Q: What does harmonic transition-state theory on r²SCAN+rVV10//rev-vdW-DF2 give for the reaction (CH3)3CNH2* → (CH3)3CNH* + H* on Mo(110) precovered with 2.3 (Cp) per nm² (1.75 nm² cell) (remark: the same calculation in rev-vdW-DF2 missed its lab check on clean surfaces' barriers; may be too fast, as any rise to the separated fragments isn't counted)?
A: The decadic logarithm of the forward rate coefficient in s⁻¹ at 200 °C is 6.6, the decadic logarithm of the forward rate coefficient in s⁻¹ at 300 °C is 7.7 and the decadic logarithm of the forward rate coefficient in s⁻¹ at 400 °C is 8.5.

Q: What does harmonic transition-state theory on rev-vdW-DF2 give for CH₃CH(CH₃)OH* dissociation to CH₃C(CH₃)OH* and H* on Ru(0001) with 1.9 preadsorbed methylcyclopentadienyl groups per nm² (surface cell area 1.59 nm²) (remark: this method missed its lab check on clean surfaces' barriers; may be too fast, as any rise to the separated fragments isn't counted)?
A: The decadic logarithm of the forward rate coefficient in s⁻¹ at 200 °C is 4.0, the decadic logarithm of the forward rate coefficient in s⁻¹ at 300 °C is 5.5 and the decadic logarithm of the forward rate coefficient in s⁻¹ at 400 °C is 6.6.